Computed values

cubic LiHfNiGa (F4̄3m) / r²SCAN / electron band mass: 1.00 m₀
tetragonal NaPuW₂O₈ (I4̄) / r²SCAN / nearest-neighbour W–O distance: 1.79 Å / nearest-neighbour Pu–O distance: 2.44 Å / nearest-neighbour Na–O distance: 2.49 Å
orthorhombic LaPdAu₂Zn₂ (Cmmm) / r²SCAN / optical dielectric constant (real part, 633 nm): -7.5 / dielectric loss factor ε″ at 633 nm wavelength: 8.8
rhombohedral Y₄Rh₉Si₅ (R3̄m) / r²SCAN / shear modulus: 86.4 GPa / Young's modulus (Y): 223 GPa / Poisson's ratio σ: 0.29 / crystallographic density D_x: 8.06 g cm⁻³ / bulk modulus: 175 GPa / universal anisotropy index A^U: 0.21
Cs2RbK3I6 (C2/m) / r2SCAN+rVV10 / ΔE_hull: 21 meV/atom / E_coh: 2.87 eV atom⁻¹ / crystallographic density D_x: 3.53 g cm⁻³ / heat of formation with spin-orbit effects included: -1.698 eV atom⁻¹
rhombohedral Sn₃As₂Te₂S₄ (R3̄m) / r2SCAN+rVV10 / nearest-neighbour As–Te distance: 2.79 Å / nearest-neighbour As–S distance: 2.81 Å / nearest-neighbour Sn–S distance: 2.82 Å
trigonal RaCe₂S₃ (P3̄m1) / r2SCAN+rVV10 / E_f: -2.28 eV atom⁻¹
ZnInGa6 (Pmm2) / r²SCAN / nearest-neighbour Zn–Ga distance: 2.67 Å / shortest Ga–Ga distance: 2.73 Å / shortest In–In distance: 2.75 Å
Th2Cd3Sn3 (Pmmm) / r²SCAN / Sn 5s orbital occupancy per atom: 1.5 / DOS-weighted average of E − E_F over occupied Sn 5s states: -7.31 eV / Sn 5p orbital occupancy per atom: 2.8 / DOS-weighted average of E − E_F over occupied Sn 5p states: -2.63 eV
La2Sc3In4 (P21/c) / r²SCAN / shortest In–In distance: 2.93 Å / nearest-neighbour Sc–In distance: 2.99 Å / nearest-neighbour La–In distance: 3.27 Å
tetragonal CrMnRh₂ (P4/mmm) / r²SCAN / total magnetic moment per atom: 0.18 Bohr magnetons per atom
orthorhombic BaRh₂Si (Pmmn) / r²SCAN / 450 nm reflectance: 46 % / 550 nm reflectance: 51 % / 633 nm reflectance: 50 % / 650 nm reflectance: 49 %
orthorhombic Cu₂Si (Immm) / r²SCAN / nearest-neighbour Cu–Si distance: 2.46 Å
LiMo2O4 (C2/c) / HSE / theoretical minimum direct band gap: 1.54 eV
monoclinic C₉H₇Br₂NO₂ (Cc) / r2SCAN+rVV10 / electron band mass: 5.50 m₀
HfZrFeRu (F-43m) / r²SCAN (remark: metallic, and in good metals electrons carry most of the heat) / bulk/shear modulus ratio: 2.23 / longitudinal sound velocity v_L: 5.05 km s⁻¹ / transverse speed of sound: 2.67 km s⁻¹ / average sound velocity: 2.99 km s⁻¹ / θ_D: 349 K / glass limit of κ_lat: 0.89 W/(m K)
hexagonal ScCd₃ (P6₃/mmc) / r²SCAN / single-crystal elastic constant C11: 101 GPa / single-crystal elastic constant C12: 60.7 GPa / single-crystal elastic constant C13: 41.9 GPa / single-crystal elastic constant C33: 139 GPa / single-crystal elastic constant C44: 31.7 GPa
monoclinic Y₄GeSb₂Se (P2/m) / r2SCAN+rVV10 / absorption cross section per unit volume of a small sphere in water from 400 to 700 nm: 14 μm²/μm³ / absorption cross section per unit volume of a small sphere in water from 700 to 1350 nm: 6.4 μm²/μm³
W2Mo8Cr (C2/m) / r²SCAN / single-crystal elastic constant C46: 1.2 GPa
tetragonal Hf₂ZrPd₃ (P4/mmm) / r²SCAN / lightness (L*): 80 / a* coordinate in CIELAB color space: -3 / CIE b*: 29 / CIELAB chroma C*: 29
monoclinic SrCo₂(PO₄)₂·2H₂O (C2/m) / r2SCAN+U / E(VB) − E(VB−1) in the spin channel of the valence-band maximum: 0.20 eV
monoclinic Ca₂InIrO₆ (P2₁/c) / r²SCAN / average atomic basin volume of calcium from Bader analysis: 11.5 Å³ / average atomic basin volume of indium from Bader analysis: 11.4 Å³ / average atomic basin volume of iridium from Bader analysis: 11.3 Å³ / average atomic basin volume of oxygen from Bader analysis: 12.8 Å³
HfTiSn (P-62m) / r²SCAN / single-crystal elastic constant C11: 201 GPa / single-crystal elastic constant C12: 83.9 GPa / single-crystal elastic constant C13: 101 GPa / single-crystal elastic constant C33: 144 GPa / single-crystal elastic constant C44: 79.0 GPa
InGaCr2O6 (R3) / r2SCAN+U / theoretical electronic band gap: 2.73 eV
C10H10AgF6N4PS (P21212) / r2SCAN+rVV10 / volume: 10.3 Å³ per atom
tetragonal CaPt₂GeSi (P4/nmm) / r²SCAN / V_zz(Ca): 0.77 ×10²¹ V/m² / Ca quadrupolar asymmetry parameter η_Q: 0.00 / modulus of the calcium nuclear quadrupole coupling e²Qq/h: 0.758 MHz / highest nuclear quadrupole resonance frequency of calcium: 0.162 MHz / V_zz(Ge): -2.41 ×10²¹ V/m² / Ge quadrupolar asymmetry parameter η_Q: 0.00
Cs6GaAs3 (P21/m) / r2SCAN+rVV10 / volume: 37.4 Å³ per atom
tetragonal NbV₃Ru₄ (P4/mmm) / r²SCAN / bare plasma frequency ω_pl: 3.96 eV / √⟨v_F²⟩: 3.18 ×10⁵ m/s / λ × ρ_0: 11.8 ×10⁻¹⁶ Ω m² / minimum plasma energy ħω_p: 1.55 eV / max. plasma freq.: 4.72 eV / ρλ product along the best axis: 8.51 ×10⁻¹⁶ Ω m²
Zr2As2SeS (Imm2) / r²SCAN / interband contribution to ε_2 at 3 eV: 14 / interband contribution to ε_2 at 5 eV: 10
monoclinic ZnMnO₃ (C2/m) / r2SCAN+U / density of states effective mass for electrons: 7.3 m₀ / electron effective density of states (Nc) at 300 K: 4.9e+20 cm^-3 / gap to the next-higher conduction band in the same spin channel: 0.00 eV / m_h: 2.2 m₀ / m*_DOS,h: 2.3 m₀ / effective density of states in the valence band at 300 K: 8.9e+19 cm^-3
orthorhombic BaGa₂UCl₈ (Pmmm) / r2SCAN+rVV10 shifted to the HSE06 gap / n(0): 1.96 / ion-clamped dielectric constant: 3.83 / n(589 nm): 2.09 / long-wavelength birefringence: 0.030 / birefringence Δn at 589 nm: 0.084 / E_onset (direct absorption, α = 1/μm): 2.18 eV
monoclinic Tl₂MnTi₂Se₆ (C2/m) / r2SCAN+rVV10 / nearest-neighbour Ti–Se distance: 2.57 Å / nearest-neighbour Mn–Se distance: 2.65 Å / nearest-neighbour Tl–Se distance: 3.19 Å